bare W(110), surface W atom (bonded to 10 W, and to F of the adsorbate; level with the adsorbate-free surface's top heavy atom; one of 5 alike) beside reacted SF4 (split into S (on W) and 4 × F (on W)), coverage 0.88 per nm² by PBEsol ΔSCF on r2SCAN+rVV10 geometries (remark: its lab check passed, but had no case like this; other products may be lower) => W 4f7/2 binding energy (referenced to the Fermi level, calibrated to one measured line) 31.36 eV, binding energy offset of the tungsten 4f7/2 photoemission peak from the substrate's own peak -0.03 eV